{"compound": "anatase titanium(IV) oxide", "system": "N atom occupying an O lattice site adjacent to a Mg atom occupying a Ti lattice site, charge 0, spin 1/2, about Cs symmetry, nucleus: Ti with 5 O at 1.85 to 2.11 Å and 1 N at 1.95 Å, 1.95 Å from the atom with the most spin", "method": "DD-PBE0 on HSE06 geometries", "isotropic ⁴⁷Ti hyperfine coupling a [MHz]": 3.71, "axial ⁴⁷Ti hyperfine coupling b (A∥ = a + 2b) [MHz]": 0.26, "quadrupole coupling eQVzz/h of ⁴⁷Ti [MHz]": 26.9, "net spin on the atom (in its Voronoi cell) [electrons]": -0.020}